Calculated properties

| formula | space group | theory | stiffness matrix element C13 [GPa] | stiffness matrix element C33 [GPa] | stiffness matrix element C44 [GPa] | Poisson's ratio from the Hill-averaged bulk and shear moduli | aggregate compressional wave velocity V<sub>P</sub> [km/s] | aggregate shear-wave velocity V<sub>S</sub> [km/s] |
|---|---|---|---|---|---|---|---|---|
| ordered K<sub>0.5</sub>Cs<sub>0.5</sub>MgAs | P4mm | DFT (PBEsol) | 12.43 | 23.69 | 9.57 | 0.220 | 3.425 | 2.051 |